## BaCd2Sb2 in Fmmm, #69
DFT-LDA results
density of states within about 0.4 eV of the Fermi level: 0.153 states/eV per atom

## Y2AuCu in P4/mmm, #123
DFT-LDA results
volume: 20.7 Å³/atom

## BaSr in P-3m1, #164
PET-OMat-S (machine-learned potential) results
volume: 59.1 Å³/atom

## AgAlSnTe4 in I-4, #82
MACE-MPA-0+D3(BJ) (machine-learned potential) results
volume: 32.5 Å³/atom

## Hg2Br3I in Pmm2, #25
r2SCAN+D3(BJ) results
volume: 34.8 Å³/atom

## TiWS2Te2 in P-6m2, +2% uniaxial strain along [11-20]
HSEsol results
largest spin moment on one atom: 0.090 μB

## WPtRu in P4/nmm, #129
WC results
calculated band gap: 0.00 eV

## InGa3P3As in Amm2, #38, +0.5% [001] uniaxial strain
DFT (r2SCAN) results
remark: without LO-TO splitting
top optical phonon: 363 cm-1

## Zn6Se5Te in P3m1, #156
DFT-LDA results
calculated band gap: 0.24 eV

## CaNiC in P42/mmc, #131, using the CaNiN cell parameters
DFT (PBEsol) results
remark: without LO-TO splitting
top optical phonon: 929 cm-1

## HfNb2Mn in Immm, #71
DFT (r2SCAN) results
lowest optical phonon at the zone centre (negative if imaginary): 117.1 cm⁻¹

## Nb5Pt in C2/m, #12
hybrid DFT (HSE06) results
calculated band gap: 0.00 eV